Computed values

[LDA] HfZrS4 (P-3m1, trigonal), antimony atom occupying a sulfur lattice site (next to 3 Hf), 1 in every 16 substituted (remark: doubtful: it includes the strain energy of another functional's geometry): substitution energy = 3.33 eV
[r2SCAN+rVV10] MoSSe (P-6m2, hexagonal), vanadium atom occupying a molybdenum lattice site (next to 6 S), 1 in every 8 substituted (remark: doubtful: it includes the strain energy of another functional's geometry): substitution energy = -0.10 eV
[PBE] HfSiC2 (P3m1, trigonal), nitrogen atom occupying a carbon lattice site (next to 1 Si), 1 in every 16 substituted: substitution energy = -2.39 eV
[PBEsol] In3Ga3As4Sb2 (P3m1), Se substituting for Sb (next to 4 Ga), 1 in 6 (remark: doubtful): substitution energy = -0.24 eV
[PBE] Sn2Si3CGe4 (Imm2), V substituting for Si (site 3 of 3), 1 in 9: substitution energy = 1.76 eV
[PBEsol] Sc2AlN3 (Immm, orthorhombic), calcium atom occupying a scandium lattice site, 1 in every 10 substituted: substitution energy = 3.65 eV
[r²SCAN] CdZn2In2O6 (R3m, rhombohedral), gold atom occupying a zinc lattice site (site 1 of 2), 1 in every 8 substituted: substitution energy = 4.53 eV
[PET-OMat-S (machine-learned potential)] cuprostibite (Cu2Sb), lead atom occupying an antimony lattice site, 1 in every 8 substituted: substitution energy = 0.47 eV
[PBEsol] rammelsbergite (NiAs2) (Pnnm, orthorhombic), copper atom occupying a nickel lattice site, 1 in every 8 substituted: substitution energy = 1.17 eV
[PET-OMat-S (machine-learned potential)] Al2PAs (P-4m2, tetragonal), titanium atom occupying an aluminum lattice site (next to 4 P), 1 in every 16 substituted: substitution energy = 0.80 eV
[r²SCAN] HfZrCN (R3m, rhombohedral), tungsten atom occupying a zirconium lattice site, 1 in every 7 substituted: substitution energy = 3.13 eV
[PBE+D3(BJ)] Nb2SSe3 (P3m1, trigonal), nitrogen atom occupying a sulfur lattice site, 1 in every 4 substituted: substitution energy = 1.41 eV
[PET-OMat-S (machine-learned potential)] Nb4VSe8 (P63/mmc, hexagonal), sulfur atom occupying a selenium lattice site (3-fold site), 1 in every 16 substituted: substitution energy = -0.34 eV
[revTPSS] MoReS3Te (P3m1, trigonal), selenium atom occupying a tellurium lattice site, 1 in every 4 substituted (remark: doubtful: it includes the strain energy of another functional's geometry): substitution energy = -0.77 eV
[r²SCAN] TiSiO4 (F-43m, cubic), antimony atom occupying a silicon lattice site, 1 in every 4 substituted (remark: doubtful: it includes the strain energy of another functional's geometry): substitution energy = 6.41 eV
[AM05] AgAuF4 (Fmmm, orthorhombic), potassium atom occupying a silver lattice site, 1 in every 4 substituted (remark: doubtful: it includes the strain energy of another functional's geometry): substitution energy = -4.18 eV